First-principles data

## Mg₃CdTe₂S₂ (Cmm2, no. 35)
WC results
hole mass (harmonic mean over directions): 0.475 m_e